Computed values

r2SCAN gives pyrochlore Nd<sub>2</sub>O<sub>7</sub>Pb<sub>2</sub> an E<sub>f</sub> of -2.29 eV atom⁻¹.

r2SCAN gives ClLaO<sub>2</sub>Pb [Cmcm] an E<sub>f</sub> of -2.56 eV atom⁻¹.

r2SCAN+rVV10 predicts that Br<sub>4</sub>Cl<sub>2</sub>SeTl<sub>2</sub> [I4/mmm] has an E<sub>f</sub> of -0.66 eV atom⁻¹.

r2SCAN predicts that Al<sub>2</sub>BaPt [Cmcm] has an E<sub>f</sub> of -0.86 eV atom⁻¹.

r2SCAN predicts that LiNiZrN2 [P3m1] (no spin) has an E<sub>f</sub> of -0.90 eV atom⁻¹.

r2SCAN gives O<sub>28</sub>P<sub>8</sub>SiTh<sub>3</sub> [P1] an E<sub>f</sub> of -2.83 eV atom⁻¹.

PBEsol predicts that Nb4CoZn [P4/mcc] has an E<sub>f</sub> of -0.07 eV atom⁻¹.

r2SCAN gives CsO<sub>12</sub>Te<sub>2</sub>V<sub>3</sub> [P6<sub>3</sub>] an E<sub>f</sub> of -2.04 eV atom⁻¹.

r2SCAN+rVV10 gives O<sub>6</sub>WY<sub>2</sub> [P2/c] an E<sub>f</sub> of -3.38 eV atom⁻¹. In the lab, it shows a formation enthalpy of -2929 kJ/mol.

rev-vdW-DF2 predicts that ilmenite-type GeO<sub>3</sub>Zn [R-3] has an E<sub>f</sub> of -1.69 eV atom⁻¹.

r2SCAN predicts that Bi<sub>2</sub>Cd<sub>2</sub>KLi [P-3m1] has an E<sub>f</sub> of -0.38 eV atom⁻¹.

r2SCAN predicts that Y5PdTe4 [R-3m] has an E<sub>f</sub> of -1.39 eV atom⁻¹.